First-principles data

compound, space group, functional, density [g/cm³], mean distance to the nearest neighbour [Å], lattice constant a [Å], lattice constant c [Å], mean distance from the Ge site to its 3 nearest neighbours [Å], experimental value
lanthanum germanide (LaGe₂), P6/mmm, DFT-PBEsol, 6.776, 2.786, 4.395, 4.162, 2.538, "LaGe2 (α-ThSi2 type, I41/amd): density = 7.059 g/cm³ (pycnometric)"